DFT results

Within HSE06 + spin-orbit coupling, electron carriers in Ba1 S5 Sn2 (space group Pccn) is found to have a maximum power factor divided by relaxation time at 300 K with a Seebeck coefficient magnitude of at least 100 μV/K of 2.6 ×10¹⁰ W/(m K² s) and a maximum power factor divided by relaxation time at 600 K with a Seebeck coefficient magnitude of at least 100 μV/K of 7.2 ×10¹⁰ W/(m K² s).